First-principles data

r²SCAN gives HfZrGeTiO8 (P2) (remark: doubtful) a hole mass (harmonic mean over directions) of 2.323 m_e.
PBEsol predicts that SnSiGe2S8 (C2) has a hole mass (harmonic mean over directions) of 0.709 m_e and an energy of mixing from SiGe3S8 and Sn3SiS8 in the C2 structure of 2.211 meV/atom.
LDA predicts that a free-standing 2D crystal of tin(II) oxide (SnO) (Pmn21) (1L nanosheet) has a hole mass (harmonic mean over directions) of 0.830 m_e.
r²SCAN predicts that Hf4SnGeSi2O16 (P-4m2) (remark: doubtful) has a hole mass (harmonic mean over directions) of 3.040 m_e.